Simulation summary

formula	functional	remark	result
Fm-3m Cu(111) on P-3m1 CaMg2As2(0001)	r²SCAN+rVV10 with HSE06 band edges	this method failed a lab check: a barrier's change between two metals on one substrate	Schottky barrier height for electrons 0.979 eV; Schottky barrier height for holes 0.863 eV
MnSb(10-10) contact on Si2CN4(100)	r²SCAN+rVV10 with HSE06 band edges	this method failed a lab check: a barrier's change between two metals on one substrate	Schottky barrier height for electrons 3.52 eV; Schottky barrier height for holes 2.25 eV
Fe(110) contact to 1L-MoTe2	r²SCAN+rVV10 with HSE06 band edges	this method failed a lab check: a barrier's change between two contacts, against spectra	Schottky barrier height for electrons 0.696 eV; Schottky barrier height for holes 0.680 eV
Cu(001)/Sr-terminated SrHfO3(010) (orthorhombic perovskite type) interface	r²SCAN+rVV10 with HSE06 band edges	-	Schottky barrier height for electrons 2.45 eV
Pd(001) on ZnGa2O4(001) (spinel structure)	r²SCAN+rVV10 with HSE06 band edges	-	Schottky barrier height for electrons 1.80 eV
Pd(111) contact to 1L-ZrSe2	r²SCAN+rVV10 with HSE06 band edges	this method failed a lab check: a barrier's change between two contacts, against spectra	Schottky barrier height for electrons 0.436 eV; Schottky barrier height for holes 0.606 eV
Rh(001) on SrO-ended SrTiO3(001) (cubic perovskite structure)	r²SCAN+rVV10 with HSE06 band edges	-	Schottky barrier height for electrons 0.948 eV
TiIr3(100) contact on Cu3NbSe4(100)	r²SCAN+rVV10 with HSE06 band edges	this method failed a lab check: a barrier's change between two metals on one substrate	Schottky barrier height for electrons 0.669 eV; Schottky barrier height for holes 1.48 eV